Computed values

Within DFT-PBEsol, IrPtCu [C2/m] is found to have a ρ_calc of 18.23 g/cm^3, a ⟨d_NN⟩ of 2.634 angstrom, a unit-cell parameter a of 11.78 angstrom, a unit-cell parameter b of 2.684 angstrom, a cell length c of 5.315 angstrom and a lattice angle β of the conventional cell of 102.2 deg.
Within DFT-r2SCAN, W₂Pt₂AlCu [P4mm] (1 + 1 superlattice) is found to have a ρ_calc of 16.11 g/cm^3, a ⟨d_NN⟩ of 2.663 angstrom, a unit-cell parameter a of 2.754 angstrom, a cell length c of 11.54 angstrom, an average distance between Cu and its 12 nearest neighbours of 2.675 angstrom and an average distance between Al and its 12 nearest neighbours of 2.657 angstrom.
CaYSeS [P4mm] (2 + 2 superlattice) was studied in DFT-r2SCAN, where its ρ_calc equals 4.287 g/cm^3, its ⟨d_NN⟩ equals 2.790 angstrom, its unit-cell parameter a equals 4.038 angstrom, its cell length c equals 11.40 angstrom, its average distance between Se and its 6 nearest neighbours equals 2.881 angstrom and its average distance between S and its 6 nearest neighbours equals 2.828 angstrom.
ordered Hf₀.₂₅Zr₀.₂₅Ti₀.₅Te₂ [P2/m] (1 + 1 superlattice) was studied in r²SCAN+D3(BJ), where its ρ_calc equals 6.662 g/cm^3, its ⟨d_NN⟩ equals 2.805 angstrom, its unit-cell parameter a equals 6.724 angstrom, its unit-cell parameter b equals 3.885 angstrom, its cell length c equals 13.23 angstrom and its lattice angle β of the conventional cell equals 90.17 deg.
TaNbS [P2₁/m] (2 + 2 superlattice) was studied in r²SCAN+D3(BJ), where its ρ_calc equals 10.08 g/cm^3, its ⟨d_NN⟩ equals 2.567 angstrom, its unit-cell parameter a equals 6.636 angstrom, its unit-cell parameter b equals 3.317 angstrom, its cell length c equals 9.161 angstrom and its lattice angle β of the conventional cell equals 90.01 deg.
CrFeGe₂ [Fm3̄m] was studied in DFT-PBEsol, where its ρ_calc equals 8.501 g/cm^3, its ⟨d_NN⟩ equals 2.523 angstrom, its unit-cell parameter a equals 5.826 angstrom and its average distance between Ge and its 8 nearest neighbours equals 2.523 angstrom.
Within DFT-r2SCAN, MnRuAs₂P₂ [P2] (2 + 2 superlattice) is found to have a ρ_calc of 6.455 g/cm^3, a ⟨d_NN⟩ of 2.344 angstrom, a unit-cell parameter a of 5.186 angstrom, a unit-cell parameter b of 6.046 angstrom, a cell length c of 6.035 angstrom and a lattice angle β of the conventional cell of 90.57 deg.
zinc-blende germanium carbide was studied in DFT-HSE06, where its ρ_calc equals 5.925 g/cm^3, its ⟨d_NN⟩ equals 1.975 angstrom, its unit-cell parameter a equals 4.561 angstrom and its average distance between Ge and its 4 nearest neighbours equals 1.975 angstrom.
KRbTiCl₅ [Pmmm] (1 + 1 superlattice) was studied in DFT-r2SCAN, where its ρ_calc equals 2.416 g/cm^3, its ⟨d_NN⟩ equals 2.669 angstrom, its unit-cell parameter a equals 4.772 angstrom, its unit-cell parameter b equals 7.024 angstrom, its cell length c equals 7.171 angstrom and its average distance between Rb and its 10 nearest neighbours equals 3.509 angstrom.
TiCoGe [Pnma] was studied in DFT-r2SCAN, where its ρ_calc equals 7.317 g/cm^3, its ⟨d_NN⟩ equals 2.437 angstrom, its unit-cell parameter a equals 6.202 angstrom, its unit-cell parameter b equals 3.779 angstrom, its cell length c equals 6.950 angstrom and its average distance between Ge and its 9 nearest neighbours equals 2.522 angstrom.
Within DFT-r2SCAN, NaPoS₂ [I4₁/amd] is found to have a ρ_calc of 5.169 g/cm^3, a ⟨d_NN⟩ of 2.769 angstrom, a unit-cell parameter a of 5.792 angstrom, a cell length c of 11.34 angstrom and an average distance between S and its 6 nearest neighbours of 2.877 angstrom.
Within DFT-r2SCAN, CrWB₈ [P2/m] (1 + 1 superlattice) is found to have a ρ_calc of 6.681 g/cm^3, a ⟨d_NN⟩ of 1.842 angstrom, a unit-cell parameter a of 4.877 angstrom, a unit-cell parameter b of 2.921 angstrom, a cell length c of 5.624 angstrom and a lattice angle β of the conventional cell of 90.00 deg.
Within DFT-HSE06, CdHgC2N4 [P-3m1] (3 + 3 superlattice) is found to have a ρ_calc of 5.943 g/cm^3, a ⟨d_NN⟩ of 1.520 angstrom, a unit-cell parameter a of 3.622 angstrom, a cell length c of 29.00 angstrom, an average distance between Cd and its 6 nearest neighbours of 2.396 angstrom and an average distance between Hg and its 6 nearest neighbours of 2.418 angstrom.
ordered Hf₀.₅Zr₀.₅Ni₂Si₂ [Cmmm] (1 + 1 superlattice) was studied in DFT-r2SCAN, where its ρ_calc equals 7.624 g/cm^3, its ⟨d_NN⟩ equals 2.374 angstrom, its unit-cell parameter a equals 5.287 angstrom, its unit-cell parameter b equals 9.614 angstrom, its cell length c equals 5.286 angstrom and its average distance between Hf and its 16 nearest neighbours equals 2.964 angstrom.
Within DFT-r2SCAN, Ba2La4FeCo [R3m] (2 + 2 superlattice) is found to have a ρ_calc of 5.341 g/cm^3, a ⟨d_NN⟩ of 3.109 angstrom, a unit-cell parameter a of 4.155 angstrom, a cell length c of 117.9 angstrom, an average distance between Co and its 6 nearest neighbours of 2.784 angstrom and an average distance between Fe and its 6 nearest neighbours of 2.766 angstrom.
PdPtNi₂Ge₂ [P4mm] (1 + 1 superlattice) was studied in DFT-r2SCAN, where its ρ_calc equals 11.53 g/cm^3, its ⟨d_NN⟩ equals 2.391 angstrom, its unit-cell parameter a equals 3.625 angstrom, its cell length c equals 6.181 angstrom, its average distance between Pd and its 13 nearest neighbours equals 2.843 angstrom and its average distance between Pt and its 13 nearest neighbours equals 2.840 angstrom.
Y₂AuPb [P2₁/m] was studied in DFT-r2SCAN, where its ρ_calc equals 9.072 g/cm^3, its ⟨d_NN⟩ equals 3.016 angstrom, its unit-cell parameter a equals 6.115 angstrom, its unit-cell parameter b equals 4.465 angstrom, its cell length c equals 8.355 angstrom and its lattice angle β of the conventional cell equals 111.0 deg.
PdRhAl₄ [P4/mmm] (1 + 1 superlattice) was studied in DFT-r2SCAN, where its ρ_calc equals 5.216 g/cm^3, its ⟨d_NN⟩ equals 2.526 angstrom, its unit-cell parameter a equals 4.141 angstrom, its cell length c equals 5.889 angstrom, its average distance between Pd and its 8 nearest neighbours equals 2.564 angstrom and its average distance between Rh and its 8 nearest neighbours equals 2.518 angstrom.
LaNi [P63/mmc] was studied in DFT-PBEsol, where its ρ_calc equals 7.420 g/cm^3, its ⟨d_NN⟩ equals 2.686 angstrom, its unit-cell parameter a equals 4.547 angstrom, its cell length c equals 4.940 angstrom and its average distance between Ni and its 2 nearest neighbours equals 2.470 angstrom.
Within DFT-r2SCAN, HfRh₂AsP [P3̄m1] (2 + 2 superlattice) is found to have a ρ_calc of 9.976 g/cm^3, a ⟨d_NN⟩ of 2.423 angstrom, a unit-cell parameter a of 3.934 angstrom, a cell length c of 12.18 angstrom, an average distance between P and its 7 nearest neighbours of 2.500 angstrom and an average distance between As and its 7 nearest neighbours of 2.556 angstrom.
Within DFT-r2SCAN, ordered HfNbCSe₀.₅S₀.₅ [P3m1] (2 + 2 superlattice) is found to have a ρ_calc of 9.551 g/cm^3, a ⟨d_NN⟩ of 2.361 angstrom, a unit-cell parameter a of 3.383 angstrom, a cell length c of 23.79 angstrom, an average distance between S and its 6 nearest neighbours of 2.641 angstrom and an average distance between Se and its 6 nearest neighbours of 2.740 angstrom.
ordered Al₀.₂₅In₀.₂₅Ga₀.₅As [Pc] (2 + 2 superlattice) was studied in DFT-HSE06, where its ρ_calc equals 4.991 g/cm^3, its ⟨d_NN⟩ equals 2.471 angstrom, its unit-cell parameter a equals 7.083 angstrom, its unit-cell parameter b equals 8.179 angstrom, its cell length c equals 7.073 angstrom and its lattice angle β of the conventional cell equals 109.4 deg.
Mg₂Rh₂Ga₃ [C2/m] was studied in DFT-r2SCAN, where its ρ_calc equals 6.644 g/cm^3, its ⟨d_NN⟩ equals 2.553 angstrom, its unit-cell parameter b equals 3.799 angstrom, its lattice angle β of the conventional cell equals 110.9 deg and its average distance between Rh and its 10 nearest neighbours equals 2.681 angstrom.
Within DFT-HSE06, Rb₂AgAuC₄ [Pmmm] (1 + 1 superlattice) is found to have a ρ_calc of 3.858 g/cm^3, a ⟨d_NN⟩ of 1.959 angstrom, a unit-cell parameter a of 5.180 angstrom, a unit-cell parameter b of 5.276 angstrom, a cell length c of 8.250 angstrom and an average distance between Au and its 2 nearest neighbours of 1.972 angstrom.